DFT results

[vdW-DF] Rb3SiH7 [P4/mbm] (remark: doubtful: it includes the strain energy of another functional's geometry): heat of formation = -0.32 eV atom⁻¹
[rVV10] B2 In1 N3 [P63/m, no. 176]: volume per atom = 11.5 Å³/atom
[TM] Ir2 Pt1 Si2 [P-3m1, no. 164]: heat of formation = -0.60 eV atom⁻¹
[v2-sregTM] Cd1 O7 Si2 Sn1 [C2, no. 5]: hole conductivity effective mass (directional harmonic mean) = 1.822 m_e, median optical transition energy E_med = 10.82 eV
[HSE06] LT-TiPtGe, uniaxial strain ∥ [110]: +1.5% (remark: doubtful): CBM effective mass = 1.57 m_e
[MACE-MPA-0 (machine-learned potential)] Ti4CuAl [P4/mmm], +1.5% biaxial strain in the (110) plane, other dimensions held: energy difference ΔE with respect to the unstrained lattice = 5.782 meV/atom, mean in-plane normal stress in the tension-positive convention = 3.693 GPa
[HSE06] InAl2Ga2Sb5 [Cm], Imm2 order: volume per atom = 30.2 Å³/atom
[TPSS] Bi1 Br1 Cl1 O4 Sb1 Sr2 [Pm, no. 6], at 8 GPa: volume per atom = 19.2 Å³/atom
[r²SCAN] PbZnSe2 [P4/mmm]: heat of formation = -0.10 eV atom⁻¹
[PBEsol] Pt1 Si1 Ta1 [Cmcm, no. 63] (remark: without LO-TO splitting): highest Γ-point phonon frequency = 412 cm-1
[PBEsol] Ag3 Se4 Te1 [Pm-3m, no. 221], C2/m-ordered, unlike-pair fraction 50%: heat of formation = -0.05 eV atom⁻¹
[r²SCAN] Pd5Ni2Sb [I4/mmm]: net magnetization = 0.27 μ_B/atom
[rev-vdW-DF2] Ge1 S1 Se3 Sn1 [P3m1, no. 156], (0001)-plane biaxial strain: +2.4%, cell clamped out of plane: energy difference ΔE with respect to the unstrained lattice = 9.679 meV/atom, mean in-plane normal stress in the tension-positive convention = 2.212 GPa
[optB86b-vdW] Al1 Nb4 Ti5 [P4/mmm, no. 123]: near-Fermi-level density of states (DOS, window half-width ≈ 0.2 eV) = 1.697 states/eV per atom
[PET-OMAD-S (machine-learned potential)] SnAu2SbBi2 [Cm] (remark: doubtful): VRH shear modulus G = 9.19 GPa, VRH-averaged elastic modulus E = 26.32 GPa, Poisson's ratio from the Hill-averaged bulk and shear moduli = 0.432, longitudinal acoustic velocity (polycrystalline average) = 2.659 km s⁻¹, transverse acoustic velocity vT in polycrystalline form = 0.923 km s⁻¹, Debye temperature from elastic constants = 104.1 K
[MACE-MPA-0 (machine-learned potential)] As4 Hf2 Ni4 Zr1 [I-42m, no. 121]: frequency of the lowest Γ-point optical mode (negative values denote imaginary frequencies) = 75.71 cm-1
[PBEsol] tetragonal BaMoO4, uniaxial strain ∥ [100]: -3% (remark: doubtful): CBM effective mass = 2.40 m_e
[r²SCAN] Cr1 Mo1 Pt2 Ti4 [P4/mmm, no. 123], lattice fixed to that of Ti4CrMoCo2 (remark: doubtful: the cells may be in different spin or electronic states, so their differences needn't come from the stated change): near-Fermi-level density of states (DOS, window half-width ≈ 0.2 eV) = 0.602 states/eV per atom, VRH shear modulus G = 69.85 GPa, VRH-averaged elastic modulus E = 191.0 GPa, c11 = 349.6 GPa, c12 = 204.5 GPa, c13 = 168.7 GPa
[r2SCAN+D3(BJ)] S [P21/c, no. 14] (remark: doubtful): hole conductivity effective mass (directional harmonic mean) = 1.591 m_e
[PBEsol] Ru2CoAgAl6 [Amm2], at 20 GPa: calculated energy band gap = 0.00 eV
[PET-OMat-S (machine-learned potential)] FeMnPtPd2Ni3 [Pm], at 3 GPa: volume per atom = 12.8 Å³/atom
[PBEsol] Cd2PbSiAs4 [I-42m]: volume per atom = 26.4 Å³/atom
[SCAN+rVV10] Fe7 Ge1 [Fm-3m, no. 225]: net magnetization = 2.37 μ_B/atom
[r2SCAN+D4] InBSbAs [Pmm2] (remark: doubtful: it includes the strain energy of another functional's geometry): heat of formation = 0.24 eV atom⁻¹